Q: What does HISS give for the carbon interstitial in monoclinic HfO2 [P21/c, #14] (M_tot = 1 μ_B at q = +3, M_tot = 0 μ_B at q = +2, metastable state at q = +2) (remark: one charge is never the lowest (negative U); such values missed their lab check)?
A: The structural relaxation energy of the q = +3 state from the atomic positions of the q = +2 state is 2.04 eV, the Huang–Rhys factor for lattice relaxation after the charge-state change +2 → +3, evaluated in charge state +3 is 53, the 1D effective phonon energy ħΩ, charge +3, +3/+2 CCD is 35 meV, the structural relaxation energy of the q = +2 state from the atomic positions of the q = +3 state is 2.01 eV, the Huang–Rhys factor for lattice relaxation after the charge-state change +3 → +2, evaluated in charge state +2 is 47 and the 1D effective phonon energy ħΩ, charge +2, +3/+2 CCD is 39 meV.